aluminum nitride, substitutional beryllium impurity at the aluminum site paired with a substitutional carbon impurity at the nitrogen site, charge +1, spin 1/2, about Cs symmetry, nucleus: Al with 4 N at 1.88 to 1.90 Å, 4.93 Å from the atom with the most spin, mean of 2 alike by DD-PBE0 on HSE06 geometries (remark: this charge is never the stable one; the isotropic part lacks core polarization) → isotropic hyperfine parameter a for ²⁷Al 7.32 MHz, ²⁷Al anisotropic hyperfine constant b (A∥ = a + 2b) 1.10 MHz
sapphire (alumina), substitutional carbon impurity at the oxygen site paired with a substitutional zinc impurity at the aluminum site, charge 0, spin 1/2, about C1 symmetry, nucleus: Al with 6 O at 1.83 to 1.98 Å, 2.89 Å from the atom with the most spin by DD-PBE0 on HSE06 geometries (remark: this charge is never the stable one; the isotropic part lacks core polarization) → isotropic hyperfine parameter a for ²⁷Al 18.8 MHz, ²⁷Al anisotropic hyperfine constant b (A∥ = a + 2b) 1.64 MHz
monoclinic zirconia, substitutional aluminum impurity at the zirconium site paired with a substitutional nitrogen impurity at the oxygen site, charge +1, spin 1/2, on the O site with 3 Zr at a mean 2.09 Å, about C1 symmetry, nucleus: Al with 4 O at 1.79 to 2.08 Å and 1 N at 1.93 Å, part of the defect, 1.93 Å from the atom with the most spin by HSE06 (remark: this charge is never the stable one; the isotropic part lacks core polarization) → isotropic hyperfine parameter a for ²⁷Al -28.5 MHz, ²⁷Al anisotropic hyperfine constant b (A∥ = a + 2b) 0.74 MHz
HZO (Pc), substitutional aluminum impurity at the hafnium site paired with a substitutional aluminum impurity at the hafnium site, polar orthorhombic phase, Hf and Zr in alternate (001) planes, charge -1, spin 1/2, about C1 symmetry, nucleus: Al with 6 O at 1.86 to 2.03 Å, part of the defect, 1.86 Å from the atom with the most spin by DD-PBE0 on HSE06 geometries (remark: this charge is never the stable one; the isotropic part lacks core polarization) → isotropic hyperfine parameter a for ²⁷Al -29.8 MHz, ²⁷Al anisotropic hyperfine constant b (A∥ = a + 2b) 1.32 MHz